Simulation summary

B3PW91 run on Pb₂Hg₂ZnTe₅ in I-4m2 finished: calculated electronic band gap = 1.31 eV
PET-OMat-S (machine-learned potential) run on Hg₂Cd₃S₃Se₂ in R3m finished: shear modulus (VRH average) = 16.29 GPa, Young's modulus E in the Hill approximation = 43.85 GPa, elastic stiffness coefficient c11 = 74.20 GPa, elastic stiffness coefficient c12 = 36.31 GPa, elastic stiffness coefficient c13 = 31.50 GPa, elastic stiffness coefficient c33 = 80.90 GPa
SOGGA run on RbZn₂I₅ in C2 finished: formation enthalpy = -0.95 eV atom⁻¹
r2SCAN run on ThCr2Si2-type BaRh₂As₂ finished: formation enthalpy = -0.94 eV atom⁻¹
PBEsol run on MgIr₂Ga₂ in P4/mbm, under 1.5 GPa pressure finished: V/N = 15.0 A^3/atom
HSEsol+SOC run on Pb₃O₄ in Pbam, +1% strain along the [100] axis, no transverse cell relaxation finished: calculated electronic band gap = 1.96 eV [experiment: unstrained Pb3O4 (red lead, P42/mbc): band gap 2.14 eV]
PET-OMat-S (machine-learned potential) run on La₉Ru₂Sn₃ in P-3m1 finished: elastic stiffness coefficient c44 = 20.64 GPa, Poisson's ratio (Hill) = 0.274, longitudinal sound velocity v_l (polycrystalline) = 3.127 km s⁻¹, v_t (polycrystal) = 1.745 km s⁻¹, elastic Debye temperature θ_D = 181.4 K
LDA run on AuInS₂ in P4₂/m (remark: doubtful: it relaxed to a cell whose proportions differ from the given one's by over 8%; without LO-TO splitting) finished: maximum zone-center phonon frequency (no LO-TO splitting) = 354 cm^-1
rVV10 run on C6H6N2OSe2 in P21, on the lattice of C6H6N2OS2 finished: reciprocal of the direction-averaged inverse hole effective mass = 1.799 m0
PBEsol run on CsIF6 in R-3m (remark: doubtful: two programs disagree under PBEsol) finished: calculated minimum direct band gap = 3.949 eV
PBEsol run on FeCu3F7 in Cmmm (remark: doubtful: the cells may be in different spin or electronic states, so their differences needn't come from the stated change) finished: reflectance R at λ = 589 nm = 4.104 %, refractive index at 589 nm = 1.436, k at 589 nm = 0.236, refractive index at 193 nm = 1.653, k at 193 nm = 0.532
MACE-MPA-0 (machine-learned potential) run on MgCd₂Te₃ in Cc, uniaxially strained by +0.5% along [010] finished: strain energy = 0.091 meV/atom, σ (uniaxial, tension positive) = 0.162 GPa
r2SCAN run on Sc₄YN₅ in I4/m finished: crystal density = 4.634 g/cm^3, mean nearest-neighbour (NN) spacing = 2.230 Å, unit-cell edge length a = 7.258 Å, unit cell dimension c = 4.609 Å, mean distance between the yttrium site and the 6 closest atoms = 2.344 Å
GW (G0W0@r²SCAN) run on TeAsBr in P3m1 finished: calculated minimum direct band gap = 1.687 eV
SOGGA run on Co₃Cu₈ in C2/m finished: total magnetic moment per atom = 0.42 μB per atom
MVS run on Zr₃Ga₅ in Pmmm, at the lattice parameters of Ti₃Ga₅ finished: near-Fermi-level density of states (DOS, window half-width ≈ 0.2 eV) = 0.342 states/eV per atom
PBEsol run on Hf₄FeCu₃ in P4/mmm finished: lowest zone-center optical phonon frequency (negative if imaginary) = 44.88 cm^-1
GFN1-xTB (tight binding) run on GaAl₂P₃ in P3m1, uniaxially strained by +1.6% along [0001] (remark: without LO-TO splitting) finished: maximum zone-center phonon frequency (no LO-TO splitting) = 377 cm^-1
rMS-RPBEl run on CdHg3PbSe5 in Imm2 finished: calculated minimum direct band gap = 0.291 eV
PBEsol run on rock-salt AlP in Fm-3m finished: near-Fermi-level density of states (DOS, window half-width ≈ 0.2 eV) = 0.331 states/eV per atom, mean carrier speed at the Fermi energy = 6.658 10⁵ m/s, shear modulus (VRH average) = 47.88 GPa, Young's modulus E in the Hill approximation = 125.3 GPa, elastic stiffness coefficient c11 = 207.2 GPa, elastic stiffness coefficient c12 = 59.90 GPa
r²SCAN+rVV10 run on Ti3V2N4 in C2/m, at 12 GPa finished: calculated electronic band gap = 0.00 eV
HSE06 run on Ca₄Ag₄Bi₃Sb in I4mm finished: calculated electronic band gap = 0.00 eV
MACE-MPA-0 (machine-learned potential) run on Pd6AuCu in P4/mmm, +2.4% uniaxial strain along [001] finished: V/N = 15.4 A^3/atom
r2SCAN run on ordered InAs₀.₄Sb₀.₆ in Immm finished: near-Fermi-level density of states (DOS, window half-width ≈ 0.2 eV) = 0.600 states/eV per atom
MACE-MPA-0 (machine-learned potential) run on CoGaO₃ in P6₃/mmc finished: elastic stiffness coefficient c44 = 60.33 GPa, Poisson's ratio (Hill) = 0.395
r²SCANh run on LiCu₂SbSe₄ in I-42m finished: V/N = 23.4 A^3/atom
HSE06 run on Mn₄Co₅ in I4/mmm, +3.6% strain along the [100] axis, no transverse cell relaxation finished: calculated electronic band gap = 0.00 eV
r2SCAN run on Cu₂ZnSi₂ in C2/m, (001) in-plane biaxial strain of +2% (remark: doubtful) finished: strain energy = 5.900 meV/atom
HSE06 run on MgIrF₆ in R-3 finished: formation enthalpy = -2.40 eV atom⁻¹
r²SCAN+D3(BJ) run on YSeCl in Pmmn finished: calculated minimum direct band gap = 2.759 eV
r2SCAN run on Al4NbGa3 in I4/mmm, on the lattice of Zr4NbGa3 finished: near-Fermi-level density of states (DOS, window half-width ≈ 0.2 eV) = 0.394 states/eV per atom
r2SCAN run on GaAlSTeSe in P1 finished: calculated electronic band gap = 2.35 eV